DFT results

With LAK ΔSCF on r2SCAN geometries, we obtain for a Ga atom (neighbours O at 1.81, 1.81, 1.83 and 1.85 Å; nearest metal Ga at 2.83 Å) in amorphous InGaZnO_x (In/Ga/Zn molar ratio 1/4/1) (non-defective cell, melt-quench realization 8) (remark: not checked against measurements; a learned potential made the glass) a Ga 2p core-level binding energy shift relative to the Ga average in the defect-free film of 0.04 eV. Calculations on a Ga atom (neighbours O at 1.81, 1.82, 1.82 and 1.90 Å; nearest metal Ga at 2.67 Å; 2.28 Å from the defect) at interstitial H (charge +1; as a hydroxyl; nearest metals Ga at 2.3 Å, In at 2.6 Å, Ga at 2.7 Å, In at 2.9 Å and In at 2.9 Å) in a-InGaO (In:Ga = 1:5) with LAK ΔSCF on r2SCAN geometries (remark: not checked against measurements; a learned potential made the glass; without the cell's charged background, about 0.2 eV higher per unit of positive charge) yield a Ga 2p core-level binding energy shift relative to the Ga average in the defect-free film of 0.35 eV. Calculations on a Ga atom (neighbours O at 1.87, 1.87 and 1.95 Å; H at 1.56 Å; nearest metal Ga at 3.03 Å; 1.56 Å from the defect) at an O vacancy holding one H (charge +1; as H on metal; the missing O was bonded to 2 Ga and 1 Zn; nearest metals Ga at 1.8 Å, Ga at 2.2 Å, Zn at 2.4 Å, Ga at 2.9 Å and Ga at 3.1 Å) in a-GaZnO (Ga:Zn = 5:1) with HSE06 ΔSCF on r2SCAN geometries (remark: not checked against measurements; a learned potential made the glass; without the cell's charged background, about 0.2 eV higher per unit of positive charge) yield a Ga 2p core-level binding energy shift relative to the Ga average in the defect-free film of 0.41 eV. With LAK ΔSCF on r2SCAN geometries, we obtain for the metal atom (of those within 4 Å) whose 1s level changes most at an O vacancy (charge +2) in amorphous InGaZnO_x (In/Ga/Zn molar ratio 1/3/2) (remark: not checked against measurements; a learned potential made the glass; without the cell's charged background, about 0.2 eV higher per unit of positive charge; some sites include a lasting rearrangement of the glass) a site-averaged Ga 2p CLS (14 Ga sites, site BE minus mean Ga BE in the defect-free film) of 0.57 eV, a Ga 2p BE shift vs. the defect-free film's Ga mean (lowest of 14 Ga sites) of 0.18 eV, a XPS binding-energy shift of Ga 2p from the gallium average in the defect-free film (highest value among 14 sites where the probed atom is Ga) of 0.89 eV, a site-averaged In 3d CLS (6 In sites, site BE minus mean In BE in the defect-free film) of 0.33 eV, an In 3d BE shift vs. the defect-free film's In mean (lowest of 6 In sites) of -0.45 eV and a XPS binding-energy shift of In 3d from the indium average in the defect-free film (highest value among 6 sites where the probed atom is In) of 0.86 eV. Calculations on a Ga atom (neighbours O at 1.84, 1.95, 1.99 and 2.02 Å; H at 1.71 Å; nearest metal Ga at 2.97 Å; 1.71 Å from the defect) at an O vacancy holding one H (charge +1; as H on metal; the missing O was bonded to 3 In and 1 Ga; nearest metals Ga at 1.9 Å, In at 2.1 Å, In at 2.3 Å, In at 2.7 Å and In at 3.6 Å) in a-InGaO (In:Ga = 1:2) with r2SCAN ΔSCF (remark: not checked against measurements; a learned potential made the glass; without the cell's charged background, about 0.2 eV higher per unit of positive charge) yield a Ga 2p core-level binding energy shift relative to the Ga average in the defect-free film of 0.43 eV. Calculations on a Ga atom (with a share of the trapped electrons; neighbours O at 1.87, 1.88 and 1.91 Å; nearest metal Ga at 2.40 Å; 3.31 Å from the defect) at interstitial H (charge -1; as a hydroxyl; nearest metals Ga at 2.3 Å, Ga at 2.3 Å, Ga at 2.4 Å, Ga at 2.5 Å and Ga at 2.9 Å) in Ga<sub>2</sub>O<sub>3</sub> in the amorphous state with r2SCAN ΔSCF (remark: not checked against measurements; a learned potential made the glass; metals trap two of the electrons; includes a lasting rearrangement of the glass; without the cell's charged background, about 0.2 eV higher per unit of positive charge) yield a Ga 2p core-level binding energy shift relative to the Ga average in the defect-free film of -0.54 eV. With HSE06 ΔSCF on r2SCAN geometries, we obtain for a metal with a share of the trapped electrons at an O vacancy (charge 0) in amorphous InGaZnO_x (In/Ga/Zn molar ratio 3/1/2) (remark: not checked against measurements; a learned potential made the glass; some sites include a lasting rearrangement of the glass) a site-averaged Ga 2p CLS (6 Ga sites, site BE minus mean Ga BE in the defect-free film) of -0.35 eV, a Ga 2p BE shift vs. the defect-free film's Ga mean (lowest of 6 Ga sites) of -0.63 eV, a XPS binding-energy shift of Ga 2p from the gallium average in the defect-free film (highest value among 6 sites where the probed atom is Ga) of -0.10 eV and a 1σ of the Ga 2p CLS (N = 6 sites with Ga as that atom) of 0.24 eV.